WTe2, ultrathin sheet, 2L, parallel, top-layer Te over bottom-layer W by WC → calculated smallest direct gap 1.052 eV